Q: What does DFT-PBEsol give for chalcopyrite AgAlSe2?
A: The ΔEf is -0.57 eV atom⁻¹.

Task: estimate the rSCAN result for La4Si3 in I-43d.
Answer: ΔEf -0.77 eV atom⁻¹